With r2SCAN+rVV10, we obtain for TaN(11-20) [P-6m2] with a TiSi₂(010) [Cmcm] overlayer a W_sep of 3.49 J m⁻², a shortest interatomic distance across the interface of 1.99 Å and a contact potential of -0.63 eV. With r2SCAN+rVV10, we obtain for Ni(111) deposited on β-gallia-type Ga₂O₃(100) (remark: this method failed a lab check: a work of adhesion's change between two substrates) a W_sep of 1.20 J m⁻², an adhesion energy Wad (capped at twice the metal's surface energy) of 1.20 J m⁻² and an equilibrium contact angle of 121 degrees. With r2SCAN+rVV10, we obtain for MgH₂(100) [P4₂/mnm] with a RbF(100) [Fm-3m] overlayer a W_sep of 0.32 J m⁻², a shortest interatomic distance across the interface of 1.92 Å and an interface dipole potential of -3.08 eV. Calculations on BaTiO₃(010) [Amm2] with a ScAlO₃(100) [Pnma] overlayer with r2SCAN+rVV10 yield a W_sep of 1.65 J m⁻², a shortest interatomic distance across the interface of 1.89 Å and an interface dipole potential of 0.55 eV. With r2SCAN+rVV10, we obtain for Y₂BiO₂(101) [I4/mmm] with a CaAg(010) [Cmcm] overlayer a W_sep of 1.32 J m⁻², a shortest interatomic distance across the interface of 2.26 Å and a contact potential of -0.75 eV. Calculations on Pt(111) deposited on corundum-type Ga₂O₃(0001) with r2SCAN+rVV10 (remark: this method failed a lab check: a work of adhesion's change between two substrates) yield a W_sep of 1.25 J m⁻², an adhesion energy Wad (capped at twice the metal's surface energy) of 1.25 J m⁻² and an equilibrium contact angle of 114 degrees. With r2SCAN+rVV10, we obtain for ZrO₂(110) [Pca2₁] with a MgTiO₃(10-14) [R-3] overlayer a W_sep of 1.99 J m⁻², a shortest interatomic distance across the interface of 1.86 Å and an interface dipole potential of 0.77 eV. With r2SCAN+rVV10, we obtain for Rh(111) on Sc2O3(110) (bixbyite structure) (remark: this method failed a lab check: a work of adhesion's change between two substrates) a W_sep of 1.57 J m⁻², an adhesion energy Wad (capped at twice the metal's surface energy) of 1.57 J m⁻² and an equilibrium contact angle of 114 degrees.